DFT results

Si3N4(0001) (β phase) covered by NH2 at 6.0 per nm² and NH at 6.0 per nm², etch step (*N)2SiF2 + H(g) → (*N)SiF2• + *NH (H• breaking the Si-N back bond, from the N side; once the site has reacted with 1 HF; the site also has a dative bond to *NH2), A = 1.50 nm² per surface cell | r2SCAN+rVV10 (remark: its electronic state is in doubt) | zero-point correction to the reaction energy (from the separated reactants to the product): 0.30 eV
Si(100)-(2×1) surface with every surface dimer terminated by one H per atom, etch step (*Si)2SiF2 + H2O2(g) → (*Si)SiF2(OH) + *Si(OH) (H2O2 breaking the Si-Si back bond; once the site has reacted with 1 HF), A = 1.18 nm² per surface cell | r2SCAN+rVV10 | zero-point correction to the reaction energy (from the separated reactants to the product): 0.08 eV
RuAl(110) with 4.0 Br per nm² on its terrace, etch step *AlBr + *Br → AlBr2(g) (the Al is an adatom, and takes Br from the terrace), 1.00 nm² cell | r2SCAN+rVV10 (remark: other bonds change too; r2SCAN+rVV10's magnetism here may be an artefact; the open-shell product is less sure) | zero-point correction to the reaction energy (to the separated products): -0.05 eV
hydroxylated α-Al2O3 substrate, (0001) face, bridging OH site density 15.3 nm⁻², reaction O-H* + O-MoCl4* → (O)2MoCl3* + HCl (later ligand exchange; following O-H* + MoCl5 → O-MoCl4* + HCl; the grafted Mo is bonded to one O of the surface), lateral cell area of 1.37 nm² | r2SCAN+rVV10 (remark: other bonds change too) | zero-point correction to the reaction energy (to the separated products): -0.16 eV
fluorinated wurtzite ZnO(10-10), with 11.9 F per nm², ligand transfer F* + GaCl3 → Cl* + GaFCl2, which hands Cl to a top Zn atom (originally bonded to 4 F and 1 O), 1.34 nm² cell | r2SCAN+rVV10 (remark: a surface atom is also pulled from its site; other bonds change too; the product has a lower form; the surface is metastable, as it has a lower form) | zero-point correction to the reaction energy (from the separated reactants to the separated products): 0.02 eV
GaN(0001), with three F for every four top Ga atoms, etch step *GaF2 + *N + HF(g) + H2O(g) → *GaF2-F + *N-H + H2O(g) (HF splitting its H-F bond over GaF2 and N, with H2O as the proton's relay), A = 1.05 nm² per surface cell | r2SCAN+rVV10 (remark: other bonds change too; the polar slab has an unscreened field) | zero-point correction to the reaction energy (from the separated reactants to the separated products): 0.13 eV
hydrogenated amorphous silicon, with 10% H (modelled as H12Si108), reaction Si-H + H2 → Si-H + H2 of one molecule with one Si-H bond, at one 1.5 Å bond picked for a low product, with the attacked Si bonded to 1 H and 3 Si, and the leaving H to 1 Si | r2SCAN+rVV10 (remark: a learned potential made the glass; some cells of the glass have a lower form; an exchange, so it measures only a rearrangement of the glass; counted from a lower form of the glass) | zero-point correction to the reaction energy (from the free gas and the empty glass, with the by-product removed to the gas): 0.00 eV
5-coordinate surface site on α-AlF3(01-12), ligand transfer F* + TiCl4 → Cl* + TiFCl3, which hands Cl to a top Al atom (originally bonded to 5 F), A = 1.92 nm² per surface cell | r2SCAN+rVV10 (remark: the ligand ends on another atom) | zero-point correction to the reaction energy (from the separated reactants to the separated products): -0.01 eV
vitreous Ta3N5, reaction Ta-N + HF → Ta-F + H-N of one molecule with one Ta-N bond, for one 1.96 Å Ta–N bond chosen for its low-energy transition state, attacked Ta coordinated by 5 N, leaving N by 3 Ta, Ta–N–Ta angles 98° and 151° to that bond | r2SCAN+rVV10 (remark: a learned potential made the glass; other bonds change too; the molecule falls apart with no barrier; the attacked bond doesn't fully break) | zero-point correction to the reaction energy (from the free gas and the empty glass): 0.11 eV
4H-SiC(11-20) with all other sites capped by H, reaction N2(g) → N2* (addition to dangling bonds; one N atom bonds to each site) at two top atoms that surface each other across a trough (bare Si and bare C), lateral cell area of 1.07 nm² | r2SCAN+rVV10 | zero-point correction to the reaction energy (from the separated reactants to the product): 0.09 eV
Mo(110) with a terrace F coverage of 3.6 nm⁻², etch step *MoO2F + *F → MoO2F2(g) (the Mo is an adatom, and takes F from the terrace), A = 1.12 nm² per surface cell | r2SCAN+rVV10 (remark: the initial surface has a lower form) | zero-point correction to the reaction energy (to the separated products): 0.03 eV
vitreous TiO2, reaction Ti-O + H2O → Ti-OH + H-O of one molecule with one Ti-O bond, one bond chosen as representative, 1.92 Å long, coordination 6 O at the attacked Ti and 3 Ti at the leaving O, angles to the bond at that O 97° and 155° | r2SCAN+rVV10 (remark: a learned potential made the glass; other bonds change too; the attacked bond doesn't fully break) | zero-point correction to the reaction energy (from the free gas and the empty glass): 0.14 eV
clean Si(001)-2×1 whose outermost atomic layer is As, reaction 2 As (top layer) → As2(g) + a dimer vacancy (desorption of a group V dimer) at the two atoms of one dimer (bare As and bare As), lateral cell area of 2.36 nm² | r2SCAN+rVV10 (remark: for the first to leave a perfect terrace; its electronic state is in doubt) | zero-point correction to the reaction energy (to the separated products): -0.08 eV
fluorinated m-HfO2(-111), F areal density 18.3 × 10¹⁴ cm⁻², etch step *HfF5 + HCl(g) → *HfF5-Cl + H (on 1 F) (HCl splitting its H-Cl bond), A = 1.31 nm² per surface cell | r2SCAN+rVV10 (remark: other bonds change too; the product isn't quite the equation's; the surface is metastable, as it has a lower form) | zero-point correction to the reaction energy (from the separated reactants to the product): 0.13 eV
fluorinated beta-Ga2O3(010), 11.6 F/nm², ligand transfer F* + CCl4 → Cl* + CFCl3, which hands Cl to a top Ga atom (originally bonded to 3 F and 2 O), A = 1.37 nm² per surface cell | r2SCAN+rVV10 (remark: the ligand ends on another atom; the surface is metastable, as it has a lower form) | zero-point correction to the reaction energy (from the separated reactants to the separated products): 0.02 eV
hydroxylated monoclinic ZrO2(-111), with 2.3 terminal OH, 2.3 bridging OH and 2.3 H2O per nm², etch step *Zr + *OH + HCl(g) → *Zr-Cl + H2O(g) (HCl turning OH into H2O), 1.33 nm² cell | r2SCAN+rVV10 | zero-point correction to the reaction energy (from the separated reactants to the separated products): 0.03 eV